Calculated properties

With RPA@r²SCAN, we obtain for CoNiB2 [Amm2] a ΔH_mix relative to CoB (Cmcm) and NiB (Cmcm) of 0.190 meV per atom.